Simulation summary

DFT (r2SCAN) gives GaAu$_5$Cu$_2$ (space group I4/mmm, no. 139) a product of resistivity and electron mean free path along the least favourable axis of 11.6 ×10⁻¹⁶ Ω m². DFT (r2SCAN) gives Zr$_5$Sb$_4$ (space group P6$_3$/mcm, no. 193) a product of resistivity and electron mean free path along the least favourable axis of 26.3 ×10⁻¹⁶ Ω m². DFT (r2SCAN) gives InCo$_3$Ti$_2$ (space group P$\bar{3}$m1, no. 164) a product of resistivity and electron mean free path along the least favourable axis of 27.6 ×10⁻¹⁶ Ω m² and a current spin polarisation P of 99 %. DFT (r2SCAN) predicts that AlPd$_4$Mg$_3$Y$_{16}$ (space group R3m, no. 160) has a product of resistivity and electron mean free path along the least favourable axis of 53.3 ×10⁻¹⁶ Ω m². DFT (r2SCAN) gives Mo$_2$As$_3$ (space group C2/m, no. 12) a product of resistivity and electron mean free path along the least favourable axis of 55.5 ×10⁻¹⁶ Ω m². DFT (r2SCAN) predicts that La3Ni2Zn4 (space group C2/m) has a product of resistivity and electron mean free path along the least favourable axis of 18.4 ×10⁻¹⁶ Ω m². DFT (r2SCAN) predicts that CuRhZr$_2$ (space group Amm2, no. 38) has a product of resistivity and electron mean free path along the least favourable axis of 17.7 ×10⁻¹⁶ Ω m². DFT (r2SCAN) gives In$_3$Ag$_{12}$Cu (space group P4/mmm, no. 123) a product of resistivity and electron mean free path along the least favourable axis of 12.4 ×10⁻¹⁶ Ω m². DFT (r2SCAN) predicts that MnZr$_3$ (space group Cmcm, no. 63) has a product of resistivity and electron mean free path along the least favourable axis of 34.7 ×10⁻¹⁶ Ω m². DFT (r2SCAN) gives IrNiCoFe (space group Pmmm, no. 47) a product of resistivity and electron mean free path along the least favourable axis of 7.09 ×10⁻¹⁶ Ω m² and a current spin polarisation P of 22 %. DFT (r2SCAN) gives TaRh4In3 (space group P4/mmm) a product of resistivity and electron mean free path along the least favourable axis of 14.8 ×10⁻¹⁶ Ω m². r²SCAN+rVV10 predicts that InAl2SnSe6 (space group C2/c) has a product of resistivity and electron mean free path along the least favourable axis of 219 ×10⁻¹⁶ Ω m². r²SCAN+rVV10 gives Bi$_2$AuAgBa (space group P2$_1$/m, no. 11) a product of resistivity and electron mean free path along the least favourable axis of 55.5 ×10⁻¹⁶ Ω m². DFT (r2SCAN) predicts that Zn$_4$AgRh$_3$ (space group P4/mmm, no. 123) has a product of resistivity and electron mean free path along the least favourable axis of 15.0 ×10⁻¹⁶ Ω m². DFT (r2SCAN) predicts that CoTaSi (space group P2$_1$/m, no. 11) has a product of resistivity and electron mean free path along the least favourable axis of 74.3 ×10⁻¹⁶ Ω m². DFT (r2SCAN) predicts that Ti$_3$HfN$_2$ (space group C2/m, no. 12) has a product of resistivity and electron mean free path along the least favourable axis of 35.1 ×10⁻¹⁶ Ω m². DFT (r2SCAN) predicts that NbZr$_3$Y$_3$N$_8$ (space group R$\bar{3}$m, no. 166) has a product of resistivity and electron mean free path along the least favourable axis of 20.6 ×10⁻¹⁶ Ω m². DFT (r2SCAN) gives PtRu$_2$ (space group I4/mmm, no. 139) a product of resistivity and electron mean free path along the least favourable axis of 10.7 ×10⁻¹⁶ Ω m². DFT (r2SCAN) gives In$_8$Ag$_4$Ca (space group I4/mmm, no. 139) a product of resistivity and electron mean free path along the least favourable axis of 17.3 ×10⁻¹⁶ Ω m². DFT (r2SCAN) predicts that MnZrP (space group P2$_1$/m, no. 11) has a product of resistivity and electron mean free path along the least favourable axis of 36.5 ×10⁻¹⁶ Ω m² and a current spin polarisation P of -4 %. DFT (r2SCAN) gives Cu$_2$GeTe$_2$S (space group Imm2, no. 44) a product of resistivity and electron mean free path along the least favourable axis of 93.5 ×10⁻¹⁶ Ω m². DFT (r2SCAN) gives Au$_2$YBa (space group P4/mmm, no. 123) a product of resistivity and electron mean free path along the least favourable axis of 12.9 ×10⁻¹⁶ Ω m². DFT (r2SCAN) predicts that GaZn$_6$Mg (space group Pmm2, no. 25) has a product of resistivity and electron mean free path along the least favourable axis of 13.4 ×10⁻¹⁶ Ω m². DFT (r2SCAN) predicts that Sc2Ni3Ga5 (space group Cmc21) has a product of resistivity and electron mean free path along the least favourable axis of 65.0 ×10⁻¹⁶ Ω m². DFT (r2SCAN) predicts that In$_9$Sc$_2$Sr$_3$ (space group Immm, no. 71) has a product of resistivity and electron mean free path along the least favourable axis of 32.1 ×10⁻¹⁶ Ω m². DFT (r2SCAN) gives SnPd$_9$Sb$_2$ (space group P4/mmm, no. 123) a product of resistivity and electron mean free path along the least favourable axis of 24.0 ×10⁻¹⁶ Ω m². DFT (r2SCAN) gives InPd$_6$Ba$_2$Sb (space group R$\bar{3}$m, no. 166) a product of resistivity and electron mean free path along the least favourable axis of 143 ×10⁻¹⁶ Ω m². DFT (r2SCAN) gives AuPdCo (space group P4/nmm, no. 129) a product of resistivity and electron mean free path along the least favourable axis of 13.2 ×10⁻¹⁶ Ω m² and a current spin polarisation P of 57 %. DFT (r2SCAN) gives Rh3PtGe2 (space group Pmc21) a product of resistivity and electron mean free path along the least favourable axis of 19.2 ×10⁻¹⁶ Ω m². DFT (r2SCAN) gives Fe$_7$Sc$_3$B$_2$ (space group R$\bar{3}$m, no. 166) a product of resistivity and electron mean free path along the least favourable axis of 29.5 ×10⁻¹⁶ Ω m² and a current spin polarisation P of 57 %. DFT (r2SCAN) gives ZnNi$_7$P$_2$ (space group I4/mmm, no. 139) a product of resistivity and electron mean free path along the least favourable axis of 13.8 ×10⁻¹⁶ Ω m². DFT (r2SCAN) predicts that AgPdTa$_3$ (space group I4mm, no. 107) has a product of resistivity and electron mean free path along the least favourable axis of 34.6 ×10⁻¹⁶ Ω m².